Simulation summary

1. SiO2 on Si(001) (model 2), Si atom (bonded to 3 O at 1.62 to 1.64 Å and 1 Si at 2.41 Å; 0.2 Å into the Si from the interface) in a stack: DFT-HSE06 (remark: one small model of the interface) Si IAO charge (ground state) 1.45 e
2. nitrided SiO2 on the 4H-SiC{0001} faces, Si atom (bonded to 2 O at 1.56 to 1.61 Å, 1 H at 1.65 Å and 1 N at 1.66 Å; 3.0 Å from the defect's centre; 1.4 Å into the amorphous SiO2 from the interface at the Si face (0001) of 4H-SiC) at an O vacancy (charge +2; 2.0 Å into the amorphous SiO2 from the interface at the Si face (0001) of 4H-SiC) in a stack: DFT-HSE06 (remark: one small model of the interface; atoms move off their sites) Si IAO charge (ground state) 1.64 e